Calculated properties

gaseous BaO, name: barium monoxide | binary-encounter-Bethe (BEB) theory on Hartree-Fock orbitals with an ωB97M-V threshold (remark: this method missed its lab check; too low, as an outer core shell is left out) | maximum total electron-impact ionization cross section 8.55 Å²
gaseous GaMeI, name: iodo(methyl)gallium | binary-encounter-Bethe (BEB) theory on G0W0 levels//ωB97X-D3(BJ) (remark: this method missed its lab check) | maximum total electron-impact ionization cross section 12.4 Å²
gaseous SnMe2I, name: iododimethyltin | binary-encounter-Bethe (BEB) theory on G0W0 levels//ωB97X-D3(BJ) (remark: this method missed its lab check) | maximum total electron-impact ionization cross section 16.9 Å²
gaseous SiCl2(OSiMe3), name: dichloro(trimethylsiloxo)silicon | binary-encounter-Bethe (BEB) theory on G0W0 levels//ωB97X-D3(BJ) (remark: this method missed its lab check) | maximum total electron-impact ionization cross section 23.8 Å²